Computed values

Crystal & System & Method & Remark & Result \\
\hline
*HCOOH → *CHOH + *O on C6H6*-precovered Mo(321), 1.2 C6H6* nm⁻² & 1.67 nm² surface supercell & rev-vdW-DF2 & not checked against measurements & surface reaction energy ΔE, each adsorbate in its own cell -1.16 eV \\
dissociation of adsorbed SiClI2 to adsorbed SiClI and I on Sc/Si-terminated ScSi(010) (unit cell with c < a < b) & - & RPBE//rev-vdW-DF2 & not checked against measurements & surface reaction energy ΔE, each adsorbate in its own cell -1.14 eV \\
the reaction CH3CH2CH2C* → CH3CH2CHC* + H* on Mo/Si-terminated tetragonal MoSi2(110) & - & RPBE//rev-vdW-DF2 & not checked against measurements & surface reaction energy ΔE, each adsorbate in its own cell 0.34 eV \\
Al(CH3)3* + ZrCl4* → Al(CH3)3Cl* + ZrCl3* on the Al-terminated D023 ZrAl3(110) surface & - & optB88-vdW//rev-vdW-DF2 & this method puts whole depositions too far uphill & surface reaction energy ΔE, each adsorbate in its own cell 1.04 eV \\
H-terminated GaP(001)-(2×2) & reaction Ga(CH3)3(g) + H* → Ga(CH3)2* + CH4(g) (exchange with a surface group; the molecule's C atom bonds to the surface group's H atom, and the rest of the molecule stays on the surface) at a surface P atom, one H adsorbed on each dimer, 1.18 nm² slab cell & rev-vdW-DF2//r2SCAN+rVV10 & not checked against measurements & reaction energy ΔE, separated reactants → separated products -0.97 eV; reaction energy at the most stable site found, from separated reactants to separated products -1.31 eV; energy of reaction from isolated reactants to adsorbed products, before any product desorbs -1.13 eV \\
the reaction Zn(C2H5)2F* + WOF3* → WO(C2H5)F3* + Zn(C2H5)F* on W(110) & - & optB88-vdW//rev-vdW-DF2 & this method puts whole depositions too far uphill; an adsorbate has partly split & surface reaction energy ΔE, each adsorbate in its own cell 0.15 eV \\
(0001) surface of β-Si3N4 terminated by Cl (6.0 nm⁻²) and NH (6.0 nm⁻²) & etch step (*N)2SiCl2 + HCl(g) → (*N)SiCl3 + *NH (HCl breaking the Si-N back bond; once the site has reacted with 1 HCl; the site also has a dative bond to *NH2), 1.50 nm² supercell & HSE06-D3(BJ)//r2SCAN+rVV10 & not checked against measurements; other bonds change too & reaction energy from separated reactants to product at the most favorable site found -1.21 eV \\
hydroxylated anatase TiO2(001), with 4.7 terminal OH per nm² & reaction O-H* + SiCl4 → O-SiCl3* + HCl (first ligand exchange), 1.28 nm² cell & r2SCAN+rVV10 & not checked against measurements & reaction energy at the most stable site found, from separated reactants to separated products -0.52 eV \\
Ge(111), with one H on each top Ge atom & etch step (*Ge)GeHCl2 → *GeCl + GeHCl(g) (GeHCl leaving), 1.25 nm² cell & r2SCAN+rVV10 & this method missed its lab check on desorption & reaction energy E_rxn with the separated products as the final state 1.78 eV; desorption energy E_des of the volatile product 0.58 eV \\
reaction Al(Me-amd)(CH3)2* → Al(CH3)2* + Me-amd* on Al/Cu-terminated η2-CuAl(001) (axes b < c < a) & Me-amd: N,N'-dimethylacetamidinate & RPBE//rev-vdW-DF2 & this method puts whole depositions too far uphill & surface reaction energy ΔE, each adsorbate in its own cell -0.46 eV \\
breakdown of RuO(OH) already adsorbed on Al/Ru-terminated RuAl(110) into RuO* and OH* & - & rev-vdW-DF2 & this method puts whole depositions too far uphill & surface reaction energy ΔE, each adsorbate in its own cell 0.26 eV \\
the reaction BHOC(CF3)(CHC(CF3)(O))* → BOC(CF3)(CHC(CF3)(O))* + H* on Rh(100) & - & RPBE//rev-vdW-DF2 & not checked against measurements & surface reaction energy ΔE, each adsorbate in its own cell -0.80 eV \\
surface reaction SiICH3(a) → SiCH3(a) + I(a) on the Si termination of HfSi(210) (unit cell axes b < c < a) & - & RPBE//rev-vdW-DF2 & not checked against measurements & surface reaction energy ΔE, each adsorbate in its own cell 0.16 eV \\
SiH3SiH2–H bond-breaking step Si2H6* → SiH3SiH2* + H* on Si-terminated TaSi2(10-12) with 7.9 CH3 nm⁻² preadsorbed & 1.53 nm² surface supercell & optB88-vdW//rev-vdW-DF2 & not checked against measurements; the surface itself rearranges; an adsorbed state may be short-lived; it may split as it lands; the layer rearranges into a higher form than its reference, and a lower one may exist; the layer has a lower arrangement that the search missed & surface reaction energy ΔE, each adsorbate in its own cell -0.98 eV \\
reaction Cu(cyclo[CCHCHCHCH])(P(CH3)3)* → Cu(P(CH3)3)* + cyclo[CCHCHCHCH]* on Al-terminated θ-CuAl2(001) & - & RPBE//rev-vdW-DF2 & this method puts whole depositions too far uphill & surface reaction energy ΔE, each adsorbate in its own cell -0.88 eV \\
clean Cu2O(111) surface & etch step COF2(g) → COF (on 1 Cu and 1 O) + F (on 2 Cu), with the surface's Cu-Cu formed, and Cu-Cu, Cu-Cu, Cu-O and Cu-O parted (COF2 breaking its C-F bond), surface unit cell of 1.24 nm² & HSE06-D3(BJ)//r2SCAN+rVV10 & not checked against measurements; the reference surface relaxed to a lower form; the surface is metastable, as it has a lower form & reaction energy from the separated reactants to the product -1.44 eV \\